Relaxed structures from a DFT study of TiAl3 (I4/mmm); D022 structure, in tension along [100]

They can include metastable forms, forms that only their symmetry keeps from distorting, and reference structures, such as a clean host or a free molecule. Many lattices were held, and may come from another functional.

The crystal (TiAl3), relaxed in r2SCAN with its tensile strain held at 1% and its other strains free:
{"group": "Immm", "cell": {"a": 3.806, "b": 3.859, "c": 8.549}, "sites": [["Al", "2a", 0, 0, 0], ["Al", "4j", 0, 0.5, 0.2499], ["Ti", "2c", 0, 0, 0.5]]}

The crystal (TiAl3), relaxed in r2SCAN with its tensile strain held at 2.5% and its other strains free:
{"group": "Immm", "cell": {"a": 3.783, "b": 3.917, "c": 8.539}, "sites": [["Al", "2a", 0, 0, 0], ["Al", "4j", 0, 0.5, 0.2498], ["Ti", "2c", 0, 0, 0.5]]}

The crystal (TiAl3), relaxed in r2SCAN with its tensile strain held at 5% and its other strains free:
{"group": "Immm", "cell": {"a": 3.746, "b": 4.012, "c": 8.526}, "sites": [["Al", "2a", 0, 0, 0], ["Al", "4j", 0, 0.5, 0.2495], ["Ti", "2c", 0, 0, 0.5]]}

The crystal (TiAl3), relaxed in r2SCAN with its tensile strain held at 7.5% and its other strains free:
{"group": "Immm", "cell": {"a": 3.708, "b": 4.108, "c": 8.532}, "sites": [["Al", "2a", 0, 0, 0], ["Al", "4j", 0, 0.5, 0.2492], ["Ti", "2c", 0, 0, 0.5]]}

The crystal (TiAl3), relaxed in r2SCAN with its tensile strain held at 10% and its other strains free:
{"group": "Immm", "cell": {"a": 3.669, "b": 4.203, "c": 8.547}, "sites": [["Al", "2a", 0, 0, 0], ["Al", "4j", 0, 0.5, 0.2488], ["Ti", "2c", 0, 0, 0.5]]}

The crystal (TiAl3), relaxed in r2SCAN with its tensile strain held at 15% and its other strains free:
{"group": "Immm", "cell": {"a": 3.249, "b": 4.394, "c": 8.987}, "sites": [["Al", "2a", 0, 0, 0], ["Al", "4j", 0, 0.5, 0.2474], ["Ti", "2c", 0, 0, 0.5]]}

The crystal (TiAl3), relaxed in r2SCAN with its tensile strain held at 13.75% and its other strains free:
{"group": "Immm", "cell": {"a": 3.353, "b": 4.346, "c": 8.886}, "sites": [["Al", "2a", 0, 0, 0], ["Al", "4j", 0, 0.5, 0.2476], ["Ti", "2c", 0, 0, 0.5]]}

The crystal (TiAl3), relaxed in r2SCAN with its tensile strain held at 13.13% and its other strains free:
{"group": "Immm", "cell": {"a": 3.567, "b": 4.323, "c": 8.641}, "sites": [["Al", "2a", 0, 0, 0], ["Al", "4j", 0, 0.5, 0.2481], ["Ti", "2c", 0, 0, 0.5]]}

The crystal (TiAl3), relaxed in r2SCAN with its tensile strain held at 12.5% and its other strains free:
{"group": "Immm", "cell": {"a": 3.601, "b": 4.299, "c": 8.604}, "sites": [["Al", "2a", 0, 0, 0], ["Al", "4j", 0, 0.5, 0.2483], ["Ti", "2c", 0, 0, 0.5]]}

The crystal (TiAl3), relaxed in PBEsol with its tensile strain held at 1% and its other strains free:
{"group": "Immm", "cell": {"a": 3.801, "b": 3.855, "c": 8.548}, "sites": [["Al", "2c", 0, 0, 0.5], ["Al", "4j", 0, 0.5, 0.2501], ["Ti", "2a", 0, 0, 0]]}

The crystal (TiAl3), relaxed in PBEsol with its tensile strain held at 2.5% and its other strains free:
{"group": "Immm", "cell": {"a": 3.778, "b": 3.912, "c": 8.538}, "sites": [["Al", "2c", 0, 0, 0.5], ["Al", "4j", 0, 0.5, 0.2504], ["Ti", "2a", 0, 0, 0]]}

The crystal (TiAl3), relaxed in PBEsol with its tensile strain held at 5% and its other strains free:
{"group": "Immm", "cell": {"a": 3.74, "b": 4.008, "c": 8.529}, "sites": [["Al", "2c", 0, 0, 0.5], ["Al", "4j", 0, 0.5, 0.2508], ["Ti", "2a", 0, 0, 0]]}

The crystal (TiAl3), relaxed in PBEsol with its tensile strain held at 7.5% and its other strains free:
{"group": "Immm", "cell": {"a": 3.703, "b": 4.103, "c": 8.531}, "sites": [["Al", "2c", 0, 0, 0.5], ["Al", "4j", 0, 0.5, 0.2512], ["Ti", "2a", 0, 0, 0]]}

The crystal (TiAl3), relaxed in PBEsol with its tensile strain held at 10% and its other strains free:
{"group": "Immm", "cell": {"a": 3.665, "b": 4.199, "c": 8.543}, "sites": [["Al", "2c", 0, 0, 0.5], ["Al", "4j", 0, 0.5, 0.2517], ["Ti", "2a", 0, 0, 0]]}

The crystal (TiAl3), relaxed in PBEsol with its tensile strain held at 15% and its other strains free:
{"group": "Immm", "cell": {"a": 3.259, "b": 4.39, "c": 8.982}, "sites": [["Al", "2c", 0, 0, 0.5], ["Al", "4j", 0, 0.5, 0.2541], ["Ti", "2a", 0, 0, 0]]}

The crystal (TiAl3), relaxed in PBEsol with its tensile strain held at 13.75% and its other strains free:
{"group": "Immm", "cell": {"a": 3.357, "b": 4.342, "c": 8.882}, "sites": [["Al", "2c", 0, 0, 0.5], ["Al", "4j", 0, 0.5, 0.2537], ["Ti", "2a", 0, 0, 0]]}

The crystal (TiAl3), relaxed in PBEsol with its tensile strain held at 13.13% and its other strains free:
{"group": "Immm", "cell": {"a": 3.562, "b": 4.318, "c": 8.641}, "sites": [["Al", "2c", 0, 0, 0.5], ["Al", "4j", 0, 0.5, 0.2527], ["Ti", "2a", 0, 0, 0]]}

The crystal (TiAl3), relaxed in PBEsol with its tensile strain held at 12.5% and its other strains free:
{"group": "Immm", "cell": {"a": 3.594, "b": 4.294, "c": 8.605}, "sites": [["Al", "2c", 0, 0, 0.5], ["Al", "4j", 0, 0.5, 0.2524], ["Ti", "2a", 0, 0, 0]]}

The crystal (TiAl3), relaxed in RPBE with its tensile strain held at 1% and its other strains free:
{"group": "Immm", "cell": {"a": 3.856, "b": 3.911, "c": 8.666}, "sites": [["Al", "2a", 0, 0, 0], ["Al", "4j", 0, 0.5, 0.2499], ["Ti", "2c", 0, 0, 0.5]]}

The crystal (TiAl3), relaxed in RPBE with its tensile strain held at 2.5% and its other strains free:
{"group": "Immm", "cell": {"a": 3.834, "b": 3.969, "c": 8.654}, "sites": [["Al", "2a", 0, 0, 0], ["Al", "4j", 0, 0.5, 0.2497], ["Ti", "2c", 0, 0, 0.5]]}

The crystal (TiAl3), relaxed in RPBE with its tensile strain held at 5% and its other strains free:
{"group": "Immm", "cell": {"a": 3.797, "b": 4.066, "c": 8.645}, "sites": [["Al", "2a", 0, 0, 0], ["Al", "4j", 0, 0.5, 0.2495], ["Ti", "2c", 0, 0, 0.5]]}

The crystal (TiAl3), relaxed in RPBE with its tensile strain held at 7.5% and its other strains free:
{"group": "Immm", "cell": {"a": 3.761, "b": 4.162, "c": 8.646}, "sites": [["Al", "2a", 0, 0, 0], ["Al", "4j", 0, 0.5, 0.2491], ["Ti", "2c", 0, 0, 0.5]]}

The crystal (TiAl3), relaxed in RPBE with its tensile strain held at 10% and its other strains free:
{"group": "Immm", "cell": {"a": 3.724, "b": 4.259, "c": 8.657}, "sites": [["Al", "2a", 0, 0, 0], ["Al", "4j", 0, 0.5, 0.2487], ["Ti", "2c", 0, 0, 0.5]]}

The crystal (TiAl3), relaxed in RPBE with its tensile strain held at 12.5% and its other strains free:
{"group": "Immm", "cell": {"a": 3.674, "b": 4.356, "c": 8.689}, "sites": [["Al", "2a", 0, 0, 0], ["Al", "4j", 0, 0.5, 0.2483], ["Ti", "2c", 0, 0, 0.5]]}

The crystal (TiAl3), relaxed in RPBE with its tensile strain held at 15% and its other strains free:
{"group": "Immm", "cell": {"a": 3.308, "b": 4.453, "c": 9.108}, "sites": [["Al", "2a", 0, 0, 0], ["Al", "4j", 0, 0.5, 0.2468], ["Ti", "2c", 0, 0, 0.5]]}

The crystal (TiAl3), relaxed in RPBE with its tensile strain held at 13.75% and its other strains free:
{"group": "Immm", "cell": {"a": 3.42, "b": 4.404, "c": 8.998}, "sites": [["Al", "2a", 0, 0, 0], ["Al", "4j", 0, 0.5, 0.247], ["Ti", "2c", 0, 0, 0.5]]}

The crystal (TiAl3), relaxed in RPBE with its tensile strain held at 13.13% and its other strains free:
{"group": "Immm", "cell": {"a": 3.639, "b": 4.38, "c": 8.732}, "sites": [["Al", "2a", 0, 0, 0], ["Al", "4j", 0, 0.5, 0.248], ["Ti", "2c", 0, 0, 0.5]]}

The crystal (TiAl3), relaxed in RPBE with its tensile strain held at 13.44% and its other strains free:
{"group": "Immm", "cell": {"a": 3.605, "b": 4.392, "c": 8.775}, "sites": [["Al", "2a", 0, 0, 0], ["Al", "4j", 0, 0.5, 0.2478], ["Ti", "2c", 0, 0, 0.5]]}

The crystal (TiAl3), relaxed in RPBE with its tensile strain held at 12.83% and its other strains free:
{"group": "Immm", "cell": {"a": 3.655, "b": 4.369, "c": 8.712}, "sites": [["Al", "2a", 0, 0, 0], ["Al", "4j", 0, 0.5, 0.2481], ["Ti", "2c", 0, 0, 0.5]]}
